Simulation summary

- ScVGe2Si2 (Amm2), (010) surface, 5.4 Å film: GGA-PBE calculated band gap 0.00 eV
- GaAl<sub>4</sub> (C2/m), (0 0 1) slab, 18.2 Å film: GGA-PBEsol work function 4.23 eV
- WHfO4 (Pmmm), (100) surface, 7.6 Å film: GGA-PBEsol surface energy 1.60 J/m²
- TiAl, (110)-oriented slab, about 8 Å thick ({100} on the underlying cubic axes), with Pt for the outermost Al: GGA-PBE net moment 0.25 μB per atom
- NbMo<sub>2</sub>, (10-10)-oriented slab, about 12 Å thick ({211} on the underlying cubic axes), with Re for the outermost Mo: r²SCAN work function 4.43 eV
- PtBiTe (P2<sub>1</sub>3), Br<sub>Te</sub>, 1 in 8: r²SCAN substitution energy 0.32 eV
- HfZrGe2O8 (C2), In substituting for Ge (site 1 of 2), 1 in 4: GGA-PBE net spin moment of the cell 1.001 μB, largest spin moment on one atom 0.068 μB
- CuO (P4<sub>2</sub>/mmc), (1 0 1) slab, 5.1 Å film: GGA-PBE mean distance to the nearest neighbour 1.862 Å, distance between the film's outermost nuclei 3.574 Å, shortest distance between two atoms 1.835 Å